Simulation summary

compound	symmetry	case	functional	remark	photon energy at which the absorption coefficient reaches 1 μm⁻¹ with spin-orbit coupling [eV]
PbThF8	P-1	gap: HSE06, wavelength: 589, thickness: 500	PBE with spin-orbit coupling, by independent particles and with the shift to HSE06's gap, where absorption reaches 1 per μm	by direct transitions alone, 0.08 eV above the indirect gap	4.96
monoclinic In2ZrI6	P21/c	gap: HSE06, wavelength: 589, thickness: 500	PBE with spin-orbit coupling, by independent particles and with the shift to HSE06's gap, where absorption reaches 1 per μm	-	1.93